DFT results

crystal	symmetry	method	Eb (lowest direct exciton) [eV]	lowest optically allowed excitonic transition energy [eV]	index of refraction at 589 nm (excitons included)	lab value
calcium tungstate	I41/a	HSE06+BSE	1.440	4.562	2.035	refractive index = 1.92 (tetragonal, anisotropic)